Calculated properties

Q: What does HSE06 on r2SCAN geometries give for an In atom (neighbours O at 2.11, 2.11, 2.18, 2.24, 2.25 and 2.32 Å; nearest metal Zn at 2.93 Å; 4.83 Å from the defect) at an O vacancy (charge +1; the missing O was bonded to 1 Ga and 2 Zn; nearest metals Ga at 1.7 Å, Zn at 2.1 Å, Zn at 2.4 Å, Ga at 3.2 Å and Ga at 3.4 Å) in InGaZnO4 in the amorphous phase (remark: not checked against measurements; a learned potential made the glass; it may ionize in a larger cell; this method's Ga and In couplings were 30 to 70% too small in two measured radicals; the isotropic part lacks core polarization; this form is never the stable one in HSE06)?
A: The isotropic ¹¹⁵In HFCC is 253 MHz, the smallest-magnitude principal value of the ¹¹⁵In hyperfine tensor is 247 MHz, the intermediate-magnitude principal value of the ¹¹⁵In hyperfine tensor is 248 MHz and the largest-magnitude principal value of the ¹¹⁵In hyperfine tensor is 264 MHz.